According to r2SCAN, AcH3F6 (R3m) has an in-plane (ab) electron effective mass of 0.60 mₑ and a me* along c of 0.64 mₑ.

At the r2SCAN level, Y2O2(CO3) (Cmcm, no. 63) shows an electron effective mass me* along the a direction of 0.88 mₑ, a conduction-band effective mass along b of 0.93 mₑ and a me* along c of 2.5 mₑ.

At the r2SCAN level, TlTa3O6(SeO3)2 (P-3m1, no. 164) shows an in-plane (ab) electron effective mass of 0.82 mₑ.

According to r2SCAN+rVV10, RbHTe (Amm2, no. 38) has an electron effective mass me* along the a direction of 0.083 mₑ and a conduction-band effective mass along b of 16 mₑ.

According to r2SCAN, the rubidium calcium mercury fluoride Rb3CaHg2F9 (P-3m1, no. 164) has an in-plane (ab) electron effective mass of 0.50 mₑ and a me* along c of 0.74 mₑ.

At the r2SCAN+U level, Mn(HSO4)2 (P21/c, no. 14) shows a conduction-band effective mass along b of 0.55 mₑ, an electron effective mass m* along a direction tilted 2° from the reciprocal axis a* of 0.58 mₑ and an effective electron mass at 2° to the c direction of 0.60 mₑ.

According to r2SCAN, orthorhombic InVO4 has a me* along c of 1.3 mₑ, a conduction-band effective mass along b of 3.9 mₑ and an electron effective mass me* along the a direction of 11 mₑ.

According to r2SCAN, Rb2NaNp3O12 (R-3m) has an in-plane (ab) electron effective mass of 32 mₑ.

According to r2SCAN, α-LaS2 (P21/c, no. 14) has an electron mass 2° off the ab-plane normal of 0.38 mₑ, a conduction-band effective mass along b of 0.40 mₑ and an effective electron mass at 2° to the a direction of 0.64 mₑ.

At the r2SCAN+U+rVV10 level, Al2TiBr8 (Pnnm) shows a conduction-band effective mass along b of 15 mₑ, a me* along c of 31 mₑ and an electron effective mass me* along the a direction of 50 mₑ.

According to r2SCAN, the lead yttrium cadmium oxide PbY2CdO6 (R3, no. 146) has an in-plane (ab) electron effective mass of 0.51 mₑ and a me* along c of 0.44 mₑ.

According to r2SCAN+rVV10, the strontium yttrium scandium telluride SrYScTe4 (P2/m, no. 10) has a conduction-band effective mass along b of 0.30 mₑ, an electron effective mass along [101] of 0.38 mₑ and an electron effective mass me* at 3° to [10−1] of 4.1 mₑ.

At the r2SCAN level, Th2N2S (P-3m1, no. 164) shows an in-plane (ab) electron effective mass of 0.66 mₑ and a me* along c of 1.0 mₑ.

At the r2SCAN+rVV10 level, GdUH2I4 (P-6m2, no. 187) shows an in-plane (ab) electron effective mass of 1.3 mₑ and a me* along c of 32 mₑ.

At the r2SCAN+U level, the barium cobalt oxide Ba2CoO4 (Pnma, no. 62) shows an electron effective mass me* along the a direction of 5.8 mₑ and a conduction-band effective mass along b of 42 mₑ.

According to r2SCAN+rVV10, the rubidium sulfide RbS3 (P-1, no. 2) has an electron mass 14° off the ab-plane normal of 0.61 mₑ, an electron effective mass me* at 6° to [110] of 1.4 mₑ and an electron effective mass me* at 13° to [1−10] of 5.3 mₑ.

At the r2SCAN+rVV10 level, the rubidium sodium bismuth chloride Rb2NaBiCl6 (P21/c, no. 14) shows a conduction-band effective mass along b of 0.70 mₑ, an electron effective mass m* along a direction tilted 25° from the reciprocal axis a* of 0.93 mₑ and an electron effective mass me* at 6° to [10−1] of 1.9 mₑ.

According to r2SCAN+U+rVV10, Ra2VCl6 (P21/c) has an electron effective mass me* at 10° to [10−1] of 0.64 mₑ and an electron mass transverse to that direction of 0.62 mₑ.

At the r2SCAN+rVV10 level, YAtCl2 (C2/m) shows an electron effective mass me* at 2° to [101] of 0.70 mₑ, a conduction-band effective mass along b of 0.79 mₑ and an electron effective mass me* at 4° to [10−1] of 2.2 mₑ.

At the r2SCAN+rVV10 level, C10H11BrN4 (P-1) shows an electron mass 13° off the ab-plane normal of 1.9 mₑ, an electron effective mass me* at 11° to [110] of 9.2 mₑ and an electron effective mass m* along a direction tilted 22° from the reciprocal axis a* of 18 mₑ.

According to r2SCAN+rVV10, C10H16Cl2Si2 (P21/c, no. 14) has an electron effective mass me* at 24° to [101] of 11 mₑ, a conduction-band effective mass along b of 12 mₑ and an electron effective mass me* at 11° to [10−1] of 42 mₑ.

According to r2SCAN+U, V2OF5 (P1, no. 1) has an electron effective mass me* at 2° to [110] of 17 mₑ and an electron effective mass me* at 2° to [1−10] of 25 mₑ.

According to r2SCAN+rVV10, the calcium silver bismuth selenide Ca2AgBiSe4 (P2/m, no. 10) has a conduction-band effective mass along b of 0.16 mₑ, an electron effective mass me* at 13° to [101] of 0.46 mₑ and an electron effective mass me* at 13° to [10−1] of 0.74 mₑ.

At the r2SCAN level, BaSnTeO6 (P-31c, no. 163) shows an in-plane (ab) electron effective mass of 0.42 mₑ and a me* along c of 0.62 mₑ.